First-principles data

HSE06 run on β-Si3N4 (P63/m), P on Si's site next to Ti on Si's site, charge -2, spin 1/2, about C1 symmetry, nucleus: Si with 4 N at 1.67 to 1.77 Å, 2.96 Å from the atom with the most spin finished: net spin on the atom (in its Voronoi cell) = 0.005 electrons, net s spin on the atom (in its PAW sphere) = 0.002 electrons, net p spin on the atom (in its PAW sphere) = 0.002 electrons, net d spin on the atom (in its PAW sphere) = 0.001 electrons
HSE06 run on gallium(III) nitride, F-H pair (F_{N}–Hᵢ), N↑ − N↓ equivalent to 0 μB at q = +3 and 1 μB at q = +2 (remark: one charge is never the lowest (negative U); the pair isn't bound at some charges) finished: mass-weighted displacement ΔQ between the charge states (+3/+2) = 3.37 amu^½ Å, largest displacement of an atom between the charge states (+3/+2) = 0.63 Å
HSE06 on r²SCAN geometries run on In-Zn-O in the amorphous phase (In:Zn at. ratio 1:1), hydroxyl's H at an O vacancy holding two H (charge +2) (remark: such values missed their lab check, which had only other elements; a learned potential made the glass; some sites aren't minima in HSE06; some sites include a lasting rearrangement of the glass) finished: size of the quadrupole coupling C_Q of ²H (mean over 7 sites) = 0.206 MHz, size of the quadrupole coupling C_Q of ²H (lowest of 7 sites) = 0.166 MHz, size of the quadrupole coupling C_Q of ²H (highest of 7 sites) = 0.265 MHz, scatter (1σ) of the size of the quadrupole coupling C_Q of ²H (over 7 sites) = 0.040 MHz
RPBE ΔSCF on r²SCAN+rVV10 geometries run on CoSi₂(111) (bare, Si-Co-Si termination), surface Si atom (bonded to 3 Co and 2 Si, and to In of the adsorbate; level with the adsorbate-free surface's top heavy atom; one of 2 alike) beside reacted InMe3 (split into CH3In (on Co and Si), CH3 (on Co and Si) and CH3 (on Si)), areal coverage of 0.91 per square nanometer (remark: its lab check passed, but had no case like this; other products may be lower) finished: core-level Si 2p3/2 binding energy (from the Fermi level, calibrated to one measured line) = 98.92 eV, core-level Si 2p3/2 binding-energy shift (relative to the substrate's own line) = -0.58 eV
r²SCAN+rVV10 run on alpha-cristobalite SiO₂ (101) surface carrying 4.9 × 10¹⁴ single silanols/cm², band of the antisymmetric Hf-O stretch of OH bonded to Hf (one mode per cell) at the reacting site before the step Hf-O-H* + Ti(OMe)4 → Hf-O-Ti(OMe)3* + MeOH (earlier: HfCl4 binds at O-H and loses Cl as HCl, then H2O replaces the grafted group's Cl with OH, releasing HCl (three times)), computational cell 1.6 nm² in area (remark: not checked against measurements; less sure, as it couples to atoms that were held) finished: infrared intensity (per cell, field normal to the surface) = 0.8 km/mol
r²SCAN on HSE06 geometries run on silicon, Ga-Mn pair (Ga_{Si}–Mnᵢ), charge +1, spin 5/2, about C3v symmetry, nucleus: Mn with 1 Ga at 2.47 Å and 9 Si at 2.52 to 2.82 Å, part of the defect and with the most spin (remark: transition-metal guests' couplings missed their lab check; the orbital term is left out, and may be large) finished: isotropic ⁵⁵Mn hyperfine coupling a = -46.1 MHz, axial ⁵⁵Mn hyperfine coupling b (A∥ = a + 2b) = -1.32 MHz
HSE06 ΔSCF on r²SCAN geometries run on hexagonal lanthana, Al-Hf pair (Al_{La}–Hf_{La}), charge +1, atom: Al with 4 O at 1.77 to 1.81 Å, part of the defect (remark: such values missed their lab check, which had only other elements) finished: core-level Al 2p binding-energy shift (relative to Al on La's site at charge 0) = 0.02 eV
HSE06 run on near-interfacial C atom occupying one Si site in a stack of SiO₂ on the polar planes of 4H-SiC, 2.3 Å into amorphous SiO₂ from interface 2 (C face, (000-1), of 4H-SiC), site bonded to 4 O (remark: one site in one model; one charge is only metastable; includes a wider rearrangement of the stack; this method missed its lab check) finished: transition level above valence band of 4H-SiC (+1/0) = -0.11 eV, transition level below conduction band of 4H-SiC (+1/0) = 3.25 eV, transition level above valence band of amorphous SiO2 (+1/0) = 2.15 eV, transition level below conduction band of amorphous SiO2 (+1/0) = 5.32 eV
RPBE//r²SCAN+rVV10 run on initially clean ZrN(100) after adsorption of 4.8 Br atoms per nm², removal of one surface atom as ZrBr(g), periodic surface cell, 0.84 nm² in area (remark: not checked against measurements; an upper bound) finished: removal energy (at the easiest site found, with any ligands taken from the surface) = 7.02 eV
r2SCAN run on In-Ga-O in the amorphous phase (In:Ga at. ratio 1:1), O atom (bonded to 2 In and 1 Ga; 2.72 Å from the defect) at an O vacancy holding two H (charge +2; as one H on metal and a hydroxyl; the missing O was bonded to 2 In and 1 Ga; nearest metals Ga at 1.8 Å, In at 2.3 Å, In at 2.9 Å, In at 3.7 Å and Ga at 3.7 Å) (remark: such values missed their lab check; a learned potential made the glass) finished: quadrupole coupling C_Q of ¹⁷O = 3.60 MHz, field-gradient asymmetry η = 0.73
harmonic transition-state theory on rev-vdW-DF2 run on reaction Si3H8* → SiH3SiH2* + SiH3* on Si-terminated IrSi(011) (axes b < a < c) precovered with 8.9 Cl per nm², slab area 1.57 × 10⁻¹⁴ cm² per cell (remark: this method missed its lab check on clean surfaces' barriers; only an estimate, as no saddle converged) finished: log10 of the forward rate constant in s⁻¹ (200 °C) = -14.8, log10 of the forward rate constant in s⁻¹ (300 °C) = -9.8, log10 of the forward rate constant in s⁻¹ (400 °C) = -6.3, log10 of the backward rate constant in s⁻¹ (300 °C, per site at unit coverages) = -25.3, log10 of the reaction probability per collision from the gas (300 °C, if the layer doesn't block it) = -22.8
PBEsol ΔSCF on HSE06 geometries run on amorphous La₂O₃ film on amorphous HfO₂, O atom (bonded to 3 La at 2.26 to 2.37 Å; 3.8 Å from the defect's centre; 6.2 Å into the amorphous La2O3 from the interface) at an O vacancy (charge +1; spin moment 1 μB; 3.5 Å into the amorphous La2O3 from the interface) in a stack (remark: atoms' shifts narrowly missed their lab check; one small model of the interface) finished: initial-state part of the O 1s shift (relative to the mean line inside the amorphous La2O3 without the defect) = -0.12 eV, final-state (screening) part of the O 1s shift (relative to the mean line inside the amorphous La2O3 without the defect) = -0.06 eV